Computed values

1. NiZnInSb in P3m1, (11-20) surface plane, 8.5 Å thick layer: GGA-PBE mean nearest-neighbour (NN) spacing 2.551 Å, film thickness (nucleus to nucleus) 6.632 Å, minimum nearest-neighbour distance 2.512 Å
2. Sc2O3 in P-3m1, (0001) surface, 16.7 Å film: GGA-PBEsol mean nearest-neighbour (NN) spacing 2.102 Å, film thickness (nucleus to nucleus) 15.17 Å, minimum nearest-neighbour distance 2.025 Å
3. TiGeSi in F222, (110) surface plane, 4.3 Å thick layer: GGA-PBE mean nearest-neighbour (NN) spacing 2.523 Å, film thickness (nucleus to nucleus) 3.301 Å, minimum nearest-neighbour distance 2.511 Å
4. BiSbSe2Te in R3m, freestanding sheet, 2-layer: PBE+D3(BJ) mean nearest-neighbour (NN) spacing 2.900 Å, distance between the outermost atomic planes 16.86 Å, average layer spacing d_avg 9.638 Å